{"formula": "In₂B₄As₃Sb₃", "sg": "No. 156", "xc": "DFT (LDA)", "density of states within about 0.4 eV of the Fermi level [states/eV per atom]": 0.125}
{"formula": "Ti2AlN", "sg": "R3m", "xc": "TASK", "density of states within about 0.4 eV of the Fermi level [states/eV per atom]": 0.401}